Simulation summary

When the Ru(101̄0) surface carrying 1.1 adsorbed sulfur atoms per nm², with no termination before adsorption (0.92 nm^2 surface supercell) is calculated with r²SCAN+rVV10 (remark: r2SCAN+rVV10's magnetism here may be an artefact), the broken back-bond count per simulation cell is 0.

When the [Mn(C₆H₅O₂)(H₂O)₄]⁺ cation in water (octahedral, sextet, ligand bound by 1 phenolic O and 1 phenolic OH, protonated at coordinated phenolic O; ligand, in any protonation state: catecholate) is calculated with ωB97M-V/SMD//B3LYP-D4 with no outer waters, the WBI(Mn–O), ligand phenolic group is 0.26, the Wiberg bond order from Mn to the ligand's phenolic OH is 0.11, the minimum manganese–water Wiberg bond index is 0.14 and the largest Mn–O(water) Wiberg bond index is 0.15.

When cleavage of the Si–O bond in Si(OSiH₃)(CH₃)₂-OSiH₃, a molecular model of low-k organosilicate glass, by the F⁻ ion in water (explicit solvation by 3 further H2O, 1 mol dm⁻³ etchant, by an associative mechanism) is calculated with PBE0-D3(BJ)/SMD//B3LYP-D4 (remark: this method missed its lab check), the effective activation Gibbs energy at 25 °C (maximum rise above the lowest preceding minimum, reactants included) is 88.5 kJ/mol and the log10 of the pseudo-first-order Eyring rate constant per bond in s⁻¹ at 25 °C and 1 mol/L etchant is -2.7.

When an ordered monolayer of the thiol C6H6S (R-SH → RS* + ½ H2, R = phenyl) on bare TiC(100) (4.29 molecules per nm², 2 per cell) is calculated with BEEF-vdW on rev-vdW-DF2 geometries (remark: not checked against measurements), the monolayer formation energy per molecule from the uncoated substrate and the vapor (negative values favorable) is -0.48 eV and the work function Φ of the uncoated substrate is 4.65 eV.

We ran ωB97X-D3(BJ) on the gas-phase protolysis TiCpCl3 + HI → TiCl3I + CpH and found that its ΔS‡(298 K, 1 bar) relative to separated reactants on the singlet surface is -175.5 J/(mol K) and its ΔE_ZPE (singlet TS minus separated reactants) is 3.0 kJ/mol.

We ran r²SCAN with semicore states on an O atom (bonded to 2 In and 1 Ga at 1.82 to 2.12 Å) in amorphous In-Ga-Zn-O (In:Ga:Zn = 1:4:1) (no defects, quench #8) (remark: such values missed their lab check; a learned potential made the glass) and found that its ¹⁷O NMR quadrupolar coupling parameter C_Q is 5.10 MHz.

When the F-43m phase of ZnSe with N-for-Se substitution at 6.25% of the Se positions (doping level 1.4×10²¹ cm⁻³) (regularly spaced neutral dopants, constrained to the pristine r2SCAN cell, no SO coupling) is calculated with LAK on r²SCAN geometries (remark: the same calculation in HSE06 missed its lab check), the band-filling shift of the absorption edge for as many holes in the rigid bands of the dopant-free host is 0.414 eV, the optical m* (undoped host, RBA, same hole density p) is 0.741 mₑ and the unscreened plasma energy of the undoped host in the rigid-band approximation at the same hole concentration is 1.60 eV.

When Mo(NH₃)P* dissociation to Mo(NH₃)* and P* on the Mo/N termination of β-Mo₂N(001) is calculated with harmonic transition-state theory on r²SCAN+rVV10//rev-vdW-DF2 (remark: the same calculation in rev-vdW-DF2 missed its lab check on barriers; an earlier saddle may be higher; no saddle was found on the path), the log10 of the forward rate constant in s⁻¹ at 200 °C is 8.8, the log10 of the forward rate constant in s⁻¹ at 300 °C is 9.8, the log10 of the forward rate constant in s⁻¹ at 400 °C is 10.5 and the log10(k_rev/s⁻¹) at 300 °C, per site at unit coverages is 11.0.

When the surface reaction Al(N(CH₃)₂)(C5H5)* → Al(N(CH₃)₂)* + C5H5* on RuAl(110) (Al/Ru termination) is calculated with RPBE//rev-vdW-DF2 (remark: an adsorbate's ring lies on the surface, and has nearly left its metal; the top lies below the separated reactants or products), the Ea from the adsorbed reactant is -0.03 eV.

When the C_O defect in HfO₂ in Pca2₁ (at the O site with 4 Hf neighbors (average distance 2.18 Å), spin moment 1 μB in the -1 charge state and 0 μB in the -2 charge state) is calculated with HISS (remark: such barriers missed their lab check, and real ones can be far lower), the height of the crossing point above the initial-state minimum in the configuration coordinate diagram, electron capture at q = -1 is 0.90 eV, the Marcus barrier for conduction-band electron capture by the -1 charge state is 0.89 eV and the ΔEb for h⁺ capture (Marcus), initial charge state -2 is 1.56 eV.

When γ-InSe (R3m) doped with P on 6.25% of the Se sites (1.1×10²¹ cm⁻³) (3D bulk layered phase, charge-neutral ordered dopants, site bonded to 3 In, lower half of its layer along z, undoped r2SCAN+rVV10 cell, 3m dopant site, no spin-orbit) is calculated with TASK on r²SCAN+rVV10 geometries (remark: not checked against measurements; another form is close in energy, and other methods may prefer it), the host-core-aligned shift of the valence band maximum (VBM) with doping is 0.251 eV, the spectral weight retained by the valence band edge is 91 %, the fraction of the valence band edge state on phosphorus is 11 %, the doping-induced conduction band edge shift (aligned at the host cores) is 0.091 eV, the CBM spectral weight is 94 % and the phosphorus character of the conduction band edge is 1.5 %.

When an O atom (bonded to 1 In and 3 Zn; to 1 In and 2 Zn without the defect; 3.22 Å from the defect) at interstitial H (charge -1; as H on metal; nearest metals Zn at 1.6 Å, Zn at 1.8 Å, Zn at 2.9 Å, In at 2.9 Å and In at 3.1 Å) in amorphous In-Zn oxide (In:Zn = 2:1) is calculated with r2SCAN meta-GGA (remark: not checked against measurements; a learned potential made the glass; usually not the lowest form at this charge; without the cell's charged background, about 0.2 eV higher per unit of positive charge; with the core hole its sign may differ), the initial-state O 1s binding energy relative to the average for oxygen in the defect-free film is 0.22 eV and the initial-state oxygen 1s core-electron binding energy minus that of the same atom without the defect is 0.17 eV.

When an O atom (bonded to 2 In and 1 Ga; 2.00 Å from the defect) at an O vacancy (charge 0; the missing O was bonded to 2 In and 1 Ga; nearest metals Ga at 1.4 Å, In at 2.1 Å, In at 2.5 Å, Ga at 2.9 Å and Ga at 3.3 Å) in amorphous ternary oxide containing indium and gallium in a mole ratio of 1 to 2 is calculated with HSE06 on r²SCAN geometries (remark: such values missed their lab check; a learned potential made the glass), the ¹⁷O NMR quadrupolar coupling parameter C_Q is 5.72 MHz.

We ran HSE06 hybrid DFT on the V_Sn center (V = vanadium) in free-standing monolayer SnS₂ (1T polytype) (remark: such sites, shapes and spins missed their lab check) and found that its net spin polarization N_↑ − N_↓ in the -2 charge state is 3 Bohr magnetons, its nearest-neighbour V–S distance in charge state -2 is 2.52 Å and its atomic charge of V by Bader partitioning, total charge -2 is 1.40 e.

We ran RPBE//r²SCAN+rVV10 on the reaction Zr* + 4 F* + 2 SiI4(g) → ZrF2I2(g) + 2 SiFI3(g) at the added Zr atom (originally bonded to 6 F) on (100) surface of β-ZrF₄ with one ZrF₄ unit added (1.54 nm^2 surface supercell) (remark: r2SCAN+rVV10 missed its lab check on which materials etch) and found that its energy of the overall reaction per atom removed is -0.45 eV.

We ran a collision-limit estimate on CCSD(T)//PBE0-D3(BJ) on the gas-phase reaction Li(triaz) → Li + triaz (triaz: 1,3-diisopropyltriazenido) (remark: not checked against measurements; the program warned about an electronic state) and found that its log10 k∞ (s⁻¹), upper bound, 200 °C is -23.9, its log10 k∞ (s⁻¹), upper bound, 300 °C is -16.7 and its log10 k∞ (s⁻¹), upper bound, 400 °C is -11.7.

We ran r²SCAN with semicore states on an O atom (bonded to 1 In and 2 Ga at 1.83 to 2.25 Å) in amorphous In-Ga-Zn-O (In:Ga:Zn = 1:3:6) (no defects, quench #5) (remark: such values missed their lab check; a learned potential made the glass) and found that its ¹⁷O NMR quadrupolar coupling parameter C_Q is 4.83 MHz.

We ran DFT (PBEsol) on single-layer Ga₂S₃ with an α-In₂Se₃-type structure (at +4% biaxial strain, in a form with both metals fourfold, on the polar form's lattice) (remark: not checked against measurements) and found that its relative energy with respect to the polar structure is 61.66 meV per 5-atom cell.

We ran G0W0@ωB97X-D3(BJ)//ωB97X-D3(BJ) on gaseous Mo(C4H6)(CO)3 (name: (butadiene)tricarbonylmolybdenum) (remark: not checked against measurements) and found that its binding energy of occupied level 13, counted from the highest, with levels of like energy grouped is 17.3 eV, its binding energy of occupied level 14, counted from the highest, with levels of like energy grouped is 17.7 eV, its binding energy of occupied level 15, counted from the highest, with levels of like energy grouped is 18.3 eV, its binding energy of occupied level 16, counted from the highest, with levels of like energy grouped is 18.5 eV, its binding energy of occupied level 17, counted from the highest, with levels of like energy grouped is 21.1 eV and its binding energy of occupied level 18, counted from the highest, with levels of like energy grouped is 23.6 eV.

When t-ZrO₂:Gd (P42/nmc) with 12.5% Gd on the cation sublattice and 3.12% charge-compensating V_O on the O sublattice (in-plane cell vectors of the polar phase's (001) plane scaled by +2% biaxial strain, own orientation of lowest energy, one special quasi-random Zr₂₈Gd₄O₆₂ cell) is calculated with DFT-LDA (remark: the same calculation in r2SCAN+rVV10 missed its lab check; a more distorted form of the stress-free polar phase is lower; the tetragonal cell is distorted, and is tetragonal only on average), the ΔE relative to the polar Pca2_1 film is -22.8 meV per formula unit.

When SiH₃CH₃* → SiH₂CH₃* + H* on NiSi₂(111), Si-terminated, 5.2 CH₃ nm⁻² precoverage (cell cross-section 1.15 nm^2) is calculated with rev-vdW-DF2, the Si-H bond length in the transition state (breaking bond) is 1.78 Å, the magnitude of the TS imaginary frequency with the slab atoms held fixed is 679 cm-1, the net QTAIM charge on the adsorbate in the transition state is -0.22 e and the zero-point energy correction to the forward activation energy is -0.08 eV.

When an ordered monolayer of the amine C12H27N (R-NH2 → RNH2*, R = dodecyl) on bare CoSi2(111), ending in a Si-Co-Si trilayer (areal density 5.47 nm⁻², 2-molecule supercell) is calculated with optB88-vdW on rev-vdW-DF2 geometries (remark: not checked against measurements; noisy by about 0.05 eV), the work function Φ of the uncoated substrate is 5.31 eV.

We ran r²SCAN+rVV10 on the band of the bend of CH bonded to two C and two Mo (the 7th highest in wavenumber of 7 such; 3 modes per cell) at the reacting site before the step C5H5* + H* → CpH (earlier: CpH dissociates at a bond to H) on Mo(110) (clean) (supercell cross-section 1.1 nm²) (remark: not checked against measurements) and found that its IR intensity per cell with the field normal to the surface is 4.6 km/mol.

We ran r2SCAN meta-GGA on the Si_B–Be_B center in c-BN (charge 0, atom: Si with 4 N at 1.65 to 1.69 Å, part of the defect) and found that its Si Bader charge q (ground state) is 3.08 e.

When AlN (hexagonal, P63mc) with 6.25% Sn occupancy on the Al site (3.0×10²¹ cm⁻³) (regularly spaced neutral dopants, constrained to the pristine r2SCAN cell, no SO coupling) is calculated with TASK on r²SCAN geometries (remark: not checked against measurements; its carriers are neither clearly free nor bound), the computed mean energy of the majority-spin Sn s level in the gap above the valence band edge is 4.18 eV, the computed lower edge of the majority-spin Sn s in-gap level relative to the valence band maximum is 4.02 eV, the computed top of the majority-spin Sn s level in the gap above the valence band edge is 4.38 eV, the filling of the majority-spin Sn s level in the gap is 99 % and the share on Sn of the majority-spin Sn s level in the gap is 31 %.

When the reaction Rh(MeCp)(chd)* → Rh(chd)* + (MeCp)* on Rh(111) precovered with 7.6 CO per nm² (1.57 nm² cell, chd: 1,3-cyclohexadiene) is calculated with r²SCAN+rVV10//rev-vdW-DF2 (remark: the same calculation in rev-vdW-DF2 missed its lab check on clean surfaces' barriers; the clean surface's value is doubtful; the saddle is mainly another motion than the bond's breaking; the slab's lower magnetic state isn't used), the difference in gas-referenced transition-state energy between the covered and clean surfaces (covered − clean) is -0.93 eV.

We ran DFT-LDA on polar o-ZrO₂ with 6.25% of the cations replaced by In and 1.56% of the O sites left vacant as compensation (in-plane cell vectors of the polar phase's (001) plane scaled by +2% biaxial strain, own orientation of lowest energy, one special quasi-random Zr₃₀In₂O₆₃ cell) (remark: not checked against measurements) and found that its ΔE relative to the polar Pca2_1 film is -11.7 meV per formula unit.

We ran PBE0-D3(BJ) on r²SCAN+rVV10 geometries on one triplet O2 molecule in MgAl₂O₄ in non-crystalline form (at one cell's bottleneck, in a ring of 3 Al, 2 Mg and 5 O atoms, centred 1.61 Å from the nearest atom of the undisturbed glass, closest contact O to O 2.21 Å) (remark: not checked against measurements; a learned potential made the glass; bonds of the glass change; the search can miss sites where the gas takes an electron or reacts; for the intact gas, which may also react with the glass; the gas is partly an ion, which semilocal DFT favours; a lower path may be missing) and found that its permeation activation energy EP (maximum along the most favorable pathway through the glass, measured from the free gas) is 3.63 eV and its migration barrier from the lowest-energy site to the highest saddle point on the most favorable path through the glass is 3.05 eV.

We ran r²SCAN+rVV10 on polar orthorhombic (Pca21) Hf0.25Zr0.75O2 with Gd on 6.25% of the cation sites and compensating vacancies on 1.56% of the O sites (stress-free, one quasi-random Zr23Hf7Gd2O63 cell, uniform polarization reversal through the tetragonal structure) and found that its mean anion travel with respect to the cation sublattice is 0.532 Å and its average dynamical charge per anion along the switching path is -1.97 e.

We ran r2SCAN meta-GGA on a Zn atom (bonded to 4 O; 3.32 Å from the defect) (the higher in shift of 2 such) at an O vacancy holding one H (charge -1; as H on metal; the missing O was bonded to 2 In and 1 Ga; nearest metals Ga at 1.6 Å, In at 1.7 Å, In at 2.4 Å, Zn at 3.3 Å and Zn at 3.7 Å) in amorphous In-Ga-Zn-O (In:Ga:Zn = 5:1:6) (remark: not checked against measurements; a learned potential made the glass; it may ionize in a larger cell; metals trap two of the electrons, and in HSE06 such forms are almost never as stable as charge +1; without the cell's charged background, about 0.2 eV higher per unit of positive charge; with the core hole its sign may differ) and found that its initial-state Zn 1s binding energy relative to the average for zinc in the defect-free film is 0.17 eV and its initial-state zinc 1s core-electron binding energy minus that of the same atom without the defect is 0.02 eV.

We ran B3LYP-D4/C-PCM on the 2nd TS for Si-O cleavage with HF₂⁻(aq) as the etching species and the SiF₃-OSi(OH)₃ cluster standing in for SiO₂ (2 further explicit waters, etchant at 1 mol/L, associative path; at this point: Si-F forms and H transfer) and found that its Si–O_LG distance (LG: leaving group) is 1.689 Å, its unsigned wavenumber of the imaginary mode is 136 cm-1, its length of the forming Si–F bond is 2.336 Å and its angle between the forming bond and the leaving-group bond is 84 °.

We ran r²SCAN-D4//ωB97X-D3(BJ) on gas-phase e⁻ + Fe(CO)₃(C5H5N) → [Fe(CO)₃]⁺ + C5H5N + 2 e⁻ (py: pyridine) (remark: not checked against measurements) and found that its thermochemical reaction threshold ΔE(0 K) is 9.36 eV.